crystal & symmetry & system & method & result \\
\hline
Sn5SiN8 & R-3m & on the lattice of Sn5GeN8 & r²SCAN & harmonic mean of the directional hole effective masses 0.805 m_e \\
SnNiRe & No. 215 & at 10 GPa & r²SCAN & V/N 15.9 Å^3/atom \\